r²SCAN+rVV10 shifted to the HSE06 gap run on Na2KPS4 [I-42m, no. 121] finished: refractive index at 589 nm (across c) = 1.99, refractive index at 589 nm (along c) = 1.97
r2SCAN run on InAg2NaF6 [P2_1/c, no. 14] finished: electron effective mass = 0.50 m_e
r2SCAN run on Ir5La2P2 [P4/mmm, no. 123] finished: reflectance (450 nm) = 51 %, reflectance (550 nm) = 53 %, reflectance (633 nm) = 58 %, reflectance (650 nm) = 59 %
r²SCAN+rVV10 run on C8H7BF4O2Si [P-1, no. 2] finished: distance to the next valence band = 0.56 eV
HSE06 run on PtRbCsH2 [R3m, no. 160] finished: computed least direct gap = 3.37 eV, computed band gap with spin-orbit coupling = 3.01 eV, computed least direct gap with spin-orbit coupling = 3.05 eV
r2SCAN run on AgZr2Sc3 [P4/mmm, no. 123] finished: interband ε2 (0.5 eV) = 70, interband ε2 (0.75 eV) = 59, interband ε2 (1 eV) = 37, interband ε2 (1.25 eV) = 31, interband ε2 (1.5 eV) = 20, interband ε2 (2 eV) = 16
r2SCAN run on Nb4TaB6 [Cmmm, no. 65] finished: unscreened plasma energy of free electrons = 5.15 eV, least unscreened plasma energy over polarisations = 4.94 eV, lowest plasmon = 23.19 eV, sunlight absorbed by an opaque piece = 41 %, daylight through a 10 nm film = 25 %, width of hyperbolic range = 0.00 eV
r2SCAN run on Ga2Pt3PdLa2 [P3m1, no. 156] finished: resistivity times mean free path along worst axis = 22.7 ×10⁻¹⁶ Ω m²
r2SCAN run on BiTaTi6 [Amm2, no. 38] finished: magnetic moment = 0.00 μB/atom
r2SCAN run on Au4NiMg5 [P4/mmm, no. 123] finished: resistivity times mean free path along worst axis = 12.5 ×10⁻¹⁶ Ω m²
r2SCAN run on AuAgMg3 [Pm-3m, no. 221] finished: computed band gap with spin-orbit coupling = 0.00 eV
r2SCAN run on Mg14CuCaO16 [P4/mmm, no. 123] finished: electron mass (in the ab plane) = 9.0 m_e, electron mass (along c) = 3.5 m_e
r²SCAN + spin-orbit coupling run on SnGa4Te7 [Pmn2_1, no. 31] finished: r2SCAN gap with the coupling = 1.06 eV
r2SCAN run on Mn3N2 [R-3c] finished: mean Bader basin volume (Mn) = 10.6 Å³, mean Bader basin volume (N) = 10.9 Å³
r2SCAN run on In3Pd4Sr2 [Cmce, no. 64] finished: volume = 21.9 Å³/atom
r2SCAN run on AuAg4Pd5 [P4/mmm, no. 123] finished: colour CIELAB (L*) = 79, colour CIELAB (a*) = 1, colour CIELAB (b*) = 6, colour CIELAB (C*) = 6
HSE06 run on Sc3LiNa2Se6 [C2/m, no. 12] finished: computed least direct gap = 2.85 eV, computed band gap with spin-orbit coupling = 2.00 eV, computed least direct gap with spin-orbit coupling = 2.81 eV
r2SCAN run on ZrAlSbO6 [P4_2nm, no. 102] finished: electrons per atom (filled shells, Al 3p) = 0.7, band centre from the valence band top (filled shells, Al 3p) = -4.19 eV, electrons per atom (filled shells, Zr 4d) = 1.7, band centre from the valence band top (filled shells, Zr 4d) = -3.66 eV, electrons per atom (filled shells, Sb 5s) = 0.7, band centre from the valence band top (filled shells, Sb 5s) = -8.45 eV
r2SCAN run on Lu3Y5O12 [P1] finished: elastic constant (C45) = 9.7 GPa, elastic constant (C46) = -0.2 GPa, elastic constant (C56) = -0.1 GPa
r2SCAN run on rhombohedral Co7La2 finished: log moment slope with log volume = 0.78, hydrostatic bulk modulus = 110 GPa
r2SCAN run on RuMgB4 [Pbam, no. 55] finished: interband ε2 (0.5 eV) = 11, interband ε2 (0.75 eV) = 16, interband ε2 (1 eV) = 12, interband ε2 (1.25 eV) = 16, interband ε2 (1.5 eV) = 17, interband ε2 (2 eV) = 15
r²SCAN shifted to the HSE06 gap run on Sr2B2O5 [P-1, no. 2] finished: refractive index at long wavelengths = 1.62, electronic permittivity = 2.63, refractive index at 589 nm = 1.64, birefringence at long wavelengths = 0.066, birefringence at 589 nm = 0.069, Abbe number = 64
r2SCAN run on Sn4Pd2EuNa [Amm2, no. 38] finished: resistivity times mean free path along worst axis = 19.5 ×10⁻¹⁶ Ω m², spin polarisation of current = -17 %
HSE06 run on C16H14F3NO3 [P-1, no. 2] finished: computed least direct gap = 4.43 eV, computed band gap with spin-orbit coupling = 4.39 eV
r²SCAN+rVV10 run on SrTcBr6 [C2/m] finished: electron mass (at 5° from a) = 3.8 m_e, electron mass (along b) = 8.3 m_e, electron mass (at 5° from the normal to the ab plane) = 9.6 m_e
r²SCAN+rVV10 run on NbCu3Te3S [R3m, no. 160] finished: shear modulus = 26.5 GPa, Young's modulus = 65.4 GPa, Poisson ratio = 0.23, density = 5.95 g/cm³, hydrostatic bulk modulus = 40.2 GPa, universal anisotropy index = 0.12
r2SCAN run on RhNi8Se8 [Fm-3m, no. 225] finished: field gradient Vzz (Ni) = -4.54 ×10²¹ V/m², field gradient's asymmetry (Ni) = 0.00, quadrupole coupling size (Ni) = 17.8 MHz, highest NQR line (Ni) = 8.89 MHz, field gradient Vzz (Rh) = 0.00 ×10²¹ V/m²
r2SCAN run on PtRhNiZr [Pmmm, no. 47] finished: log moment slope with log volume = 1.78, hydrostatic bulk modulus = 216 GPa
r²SCAN+U+rVV10 run on MnAg6Br12 [R-3, no. 148] finished: volume = 26.7 Å³/atom
r2SCAN run on Zn3IrZr4 [Pmmm, no. 47] finished: elastic constant (C11) = 153 GPa, elastic constant (C12) = 116 GPa, elastic constant (C13) = 126 GPa, elastic constant (C22) = 201 GPa, elastic constant (C23) = 56.8 GPa, elastic constant (C33) = 223 GPa
HSE06 run on BiAuMg2 [P4/mmm, no. 123] finished: computed band gap = 0.00 eV
r2SCAN run on RhNi2Sc8 [C2/m, no. 12] finished: states at the Fermi level per eV per atom of its element (Sc 3d) = 0.77, states at the Fermi level per eV per atom of its element (Ni 3d) = 0.33, states at the Fermi level per eV per atom of its element (Rh 4d) = 0.10